When the gas-phase reaction Al(N(CH3)2)2F → Al(N(CH3)2)F + N(CH3)2 is calculated with optB88-vdW//PBE0-D3(BJ) (remark: not checked against measurements), the heat of reaction, ΔH, at 298 K is 354.6 kJ/mol.
When the intermediate in the aqueous cleavage of the Si-O bond of Si(OSiH3)2(CH3)-OSiH3 (a cluster model of a low-k organosilicate) by H2PO4⁻ (3 further explicit waters, etchant at 1 mol/L, associative path; at this point: adduct) is calculated with ωB97M-V/SMD//B3LYP-D4, the Si(central)–O(leaving) Wiberg index is 0.53, the central Si atomic charge (IAO) is 1.76 e and the IAO partial charge of the leaving oxygen atom is -1.02 e.
We ran r2SCAN on an O atom (bonded to 2 In, 1 Ga and 1 Zn at 1.86 to 2.53 Å) in amorphous InGaZnO4 of low density (5.24 g/cm³) (defect-free, quenched sample 3) (remark: such values missed their lab check; a learned potential made the glass) and found that its nuclear quadrupole coupling constant C_Q of ¹⁷O is -3.69 MHz and its electric field gradient asymmetry parameter is 0.65.
When a Mg_Hf center in monoclinic HfO2 in No. 14 (charge -1, spin 1/2, about C1 symmetry, nucleus: O with 2 Hf at 1.98 to 2.06 Å and 1 Mg at 2.02 Å, 2.78 Å from the atom with the most spin) is calculated with r2SCAN on HSE06 geometries (remark: this charge is never the stable one; in a test radical the isotropic part was over 25% off the all-electron value), the Fermi contact hyperfine coupling a_iso of ¹⁷O is -7.68 MHz and the oxygen-17 anisotropic hyperfine constant b, defined by A∥ = a + 2b is -6.27 MHz.
When Sc solute atom at an Si lattice site, coherent TB on (111), in cubic Si in No. 227 (q = -1, with respect to the same defect in the bulk) is calculated with r2SCAN (VASP) (remark: not checked against measurements; a lower structure may be missing), the site energy at 1.2 Å from the fault center (hexagonal stacking) is -0.037 eV, the E_site at d = 2.0 Å from the fault center (cubic layer) is -0.137 eV, the E_site at d = 4.3 Å from the fault center (cubic layer) is 0.013 eV, the E_site at d = 5.1 Å from the fault center (cubic layer) is 0.018 eV and the E_site at d = 7.5 Å from the fault center (cubic layer) is 0.001 eV.
When the reaction InMe3 → InMe2* + Me* (InMe3 = trimethylindium) at a full inhibitor layer of aniline (bound by aniline → C6H6N* + ½ H2; 2.6 per nm²) on bare Mo(110) slab (cell footprint 1.54 nm²) is calculated with rev-vdW-DF2//r2SCAN+rVV10 (remark: not checked against measurements; an unconfirmed saddle), the transition-state energy relative to the separated reactants is 1.25 eV.
When the gas-phase reaction Nb(vinyl)F4 → NbF4 + vinyl is calculated with a collision-limit estimate on ωB97M(2)//PBE0-D3(BJ) (remark: not checked against measurements), the log10 k∞ (s⁻¹), upper bound, 200 °C is -10.7, the log10 k∞ (s⁻¹), upper bound, 300 °C is -5.4 and the log10 k∞ (s⁻¹), upper bound, 400 °C is -1.8.
We ran PBEsol on r2SCAN+rVV10 geometries on perovskite CaTiO3 with 1 Al for Ti and 1 Nb for Ti in 8 formula units (lowest arrangement found, stress-free, space group P-1, pseudocubic axes a ≤ b ≤ c) (remark: this method missed its lab check) and found that its ε∞ along a is 5.88, its ion-clamped dielectric constant along b is 5.88 and its optical dielectric constant along the c axis is 5.88.
When the gas-phase dissociative electron attachment e⁻ + SiH3(nPr) → SiH2(nPr)⁻ + H is calculated with PBE0-D3(BJ)//ωB97X-D3(BJ) (remark: not checked against measurements), the Eth (thermochemical, 0 K) is 2.60 eV.
When rock-salt Al0.75Sc0.25N doped with 2.08 at.% La (cation basis) (cell and ions relaxed to zero stress, single Al35Sc12LaN48 SQS cell) is calculated with PBEsol (remark: the same calculation in r2SCAN+rVV10 missed its lab check), the energy referenced to the wurtzite polymorph is 130.7 meV per formula unit.
When a Ge_Si-C_Si pair in alpha-quartz SiO2 in No. 154 (charge -1, spin 1/2, about C1 symmetry, nucleus: O with 1 Si at 1.60 Å and 1 Ge at 1.90 Å, 1.9 Å from the atom with the most spin) is calculated with HSE06 (remark: this charge is never the stable one; the sign means little, as η is near 1), the eQV_zz/h at the ¹⁷O nucleus is -4.07 MHz and the asymmetry parameter η is 0.93.
We ran r2SCAN+rVV10//rev-vdW-DF2 on loss of the cyclo-CCHCHCHCH ligand from Ru(cyclo-CCHCHCHCH)(C2H5)(CO)2* to the Ru(0001) surface, leaving Ru(C2H5)(CO)2* (remark: the same calculation in rev-vdW-DF2 missed its lab check; a ligand is bound by another atom than usual) and found that its Ea from the adsorbed reactant is 1.18 eV.
We ran harmonic transition-state theory on RPBE//rev-vdW-DF2 on CO2(ads) → CO(ads) + O(ads) on the Rh(111) surface (remark: the reactant is unbound in this method, so this means little) and found that its decadic logarithm of the forward rate coefficient in s⁻¹ at 200 °C is 1.0, its decadic logarithm of the forward rate coefficient in s⁻¹ at 300 °C is 2.7 and its decadic logarithm of the forward rate coefficient in s⁻¹ at 400 °C is 3.9.
We ran scalar-relativistic LDA on a single gas-phase pair of neutral Kr and Sn atoms (lowest state found, referenced to the free atoms) (remark: not checked against measurements) and found that its E_int at R = 0.7 Å is 901.7 eV, its E_int at R = 0.8 Å is 549.5 eV, its E_int at R = 0.9 Å is 338.5 eV, its E_int at R = 1 Å is 215.4 eV, its E_int at R = 1.1 Å is 141.7 eV and its E_int at R = 1.2 Å is 95.65 eV.
When thermal atomic layer deposition of TaSi2 from TaCl5 followed by SiH2Cl2 on the Si-terminated TaSi2(10-12) surface (doses: 10 Pa for 2 s then 100 Pa for 10 s, with 5 s purges) is calculated with a mean-field microkinetic model on optB88-vdW//rev-vdW-DF2 (worse than guessing on published processes) (remark: this model missed its lab check; some by-products' volatility is assumed; saturation is unsure, as dense layers rebuild the surface; a dose's limit may be the assumed depth at some temperatures), the low-temperature edge of the ALD window for temperatures scanned from 50 to 400 °C is 350 °C and the highest temperature of the ALD window, scanned from 50 to 400 °C is 350 °C.
We ran r2SCAN on a B_i center in orthorhombic TiSi in No. 62 (lowest-energy site, B coordinated by 2 Si and 4 Ti) and found that its shortest B-Si interatomic distance is 1.99 angstrom, its shortest B-Ti interatomic distance is 2.08 angstrom and its distance from B to the nearest ideal Ti lattice site is 1.85 angstrom.
We ran PBEsol ΔSCF on r2SCAN+rVV10 geometries on a B atom (bonded to 3 F, and to O of the surface) of intact adsorbed BF3 on amorphous Al2O3 with 7.2 F atoms/nm² (surface concentration Γ = 0.90 nm⁻²) (remark: not checked against measurements; one small patch, and a learned potential made the glass; the surface is metastable, as it has a lower form; a bond of the surface opens) and found that its ΔBE(B 1s) vs. gas-phase BF3 (reference B bonded to 3 F) is -1.73 eV.
When tetraisopropoxohafnium adsorbed on a full inhibitor layer of acetylacetone (enol) (bound by Hacac → C5H7O2* + ½ H2; 2.7 per nm²), less one molecule per cell, on bare W(110) slab (cell footprint 1.48 nm²) is calculated with transition-state theory on rev-vdW-DF2//r2SCAN+rVV10 (remark: not checked against measurements; with estimated vibrations), the log10 of the rate coefficient for molecular desorption in s⁻¹ at 150 °C is 10.8.
When one B atom captured by the N monovacancy in cubic TiN in No. 225 is calculated with PBEsol on rescaled r2SCAN geometries (remark: not checked against measurements), the log10 of the vacancy-to-host-atom ratio at which half of the boron is trapped at 100 °C is -63.9, the log10 of the vacancy-to-host-atom ratio at which half of the boron is trapped at 400 °C is -35.2 and the log10 of the vacancy-to-host-atom ratio at which half of the boron is trapped at 800 °C is -21.9.
We ran binary-encounter-Bethe (BEB) theory on Hartree-Fock orbitals with an ωB97M-V threshold on gaseous GeH3(vinyl) (name: vinylgermane) (remark: not checked against measurements) and found that its total electron-impact ionization cross section at 100 eV is 8.77 Å², its total electron-impact ionization cross section at 200 eV is 6.69 Å², its total electron-impact ionization cross section at 500 eV is 3.80 Å² and its total electron-impact ionization cross section at 1000 eV is 2.27 Å².
We ran r2SCAN+rVV10 on AlN(10-10), starting from the clean surface, with 6.5 N per nm² each exchanged for 3 F (simulation cell with a 0.93 nm² cross-section parallel to the surface) (remark: a rebuilt layer, which a real surface needn't reach) and found that its VBM of the upper half of the slab vs. vacuum is -7.00 eV and its local LUMO energy in the slab's upper half (vacuum level as zero) is -2.94 eV.
We ran transition-state theory on HSE06-D3(BJ)//r2SCAN+rVV10 on hexanethiol adsorbed on a-Si3N4 with 4.3 NH2/nm² and 4.3 NH/nm² (lateral cell area 1.16 nm², under 10 Pa of gas) (remark: not checked against measurements; one patch of a glass that a learned potential made; the slab has a lower form) and found that its log10 θ_mol,eq (fractional, non-reactive) at 250 °C is -4.7.
We ran r2SCAN+rVV10 on a free-standing (011) film of 8 cation layers cut from monoclinic (P21/c) Hf0.5Zr0.5O2 (Hf and Zr in alternate planes, at -1.5% biaxial strain, bare) (remark: not checked against measurements; the k-mesh can miss a band edge) and found that its electron affinity (E_vac − bulk EC), higher-E_vac face is 2.94 eV and its electron affinity E_vac − EC (bulk EC, lower of the two faces' vacuum levels) is 2.81 eV.
We ran harmonic transition-state theory on rev-vdW-DF2 on Ir(CO)2* dissociation into Ir(CO)* and CO* on Ir(111) (remark: this method missed its lab check on barriers) and found that its decadic logarithm of the forward rate coefficient in s⁻¹ at 200 °C is 9.3, its decadic logarithm of the forward rate coefficient in s⁻¹ at 300 °C is 9.8, its decadic logarithm of the forward rate coefficient in s⁻¹ at 400 °C is 10.2 and its log₁₀(k_−1/s⁻¹), reverse step, per site with θ = 1 for each reacting adsorbate, T = 300 °C is 9.5.